First-principles data

hybrid DFT (HSE06) gives NaMgCuF<sub>6</sub> in P312, No. 149 a unit-cell edge length a of 5.131 angstrom, a c-axis lattice parameter of 4.960 angstrom, a calculated density of 3.301 g cm⁻³, a nearest-neighbor distance averaged over all atoms of 1.952 angstrom and a minimum distance between any two atoms of 1.888 angstrom.